Simulation summary

DFT-r2SCAN gives TaTi3Si2Ge2 in Pmmm, #47 a formation energy from the elements of -0.40 eV per atom.
revPBE gives HfSiN2O in Cc (remark: doubtful: it includes the strain energy of another functional's geometry) a formation energy from the elements of -1.60 eV per atom.
PET-MAD-S 1.6 (machine-learned potential) predicts that Pt6InBi in P4/mmm, #123 has a formation energy from the elements of -0.26 eV per atom.
PET-OMat-S (machine-learned potential) predicts that ordered In0.5Al0.5P in Pmc2_1, #26 has a formation energy from the elements of -0.42 eV per atom.